Simulation summary

compound	symmetry	case	method	remark	result
monoclinic HfO2	P21/c	Ca on Hf's site next to Nb on Hf's site, charge 0, spin 1/2, about C1 symmetry	DFT-HSE06	this charge is never the stable one	total spin-up minus spin-down population of the Ca atoms 0.00 electrons; total spin-up minus spin-down population of the Hf atoms -0.03 electrons; total spin-up minus spin-down population of the Nb atoms 0.00 electrons; total spin-up minus spin-down population of the O atoms 1.03 electrons
wurtzite GaN	P63mc, #186	nearest-neighbor Ca_{Ga}–Ge_{Ga} pair, q = +1, S = 1/2, approximately C1 symmetry	DD-PBE0 on HSE06 geometries	-	total spin-up minus spin-down population of the Ca atoms 0.04 electrons; total spin-up minus spin-down population of the Ga atoms -0.02 electrons; total spin-up minus spin-down population of the Ge atoms 0.00 electrons; total spin-up minus spin-down population of the N atoms 0.98 electrons
cubic Y2O3	Ia-3	Ca on Y's site next to Ge on Y's site, charge +2, spin 1, on the Y site with 6 O at a mean 2.28 Å and the Y site with 6 O at a mean 2.28 Å, about C1 symmetry	DD-PBE0 on HSE06 geometries	-	total spin-up minus spin-down population of the Ca atoms 0.00 electrons; total spin-up minus spin-down population of the Ge atoms -0.01 electrons; total spin-up minus spin-down population of the O atoms 2.06 electrons; total spin-up minus spin-down population of the Y atoms -0.05 electrons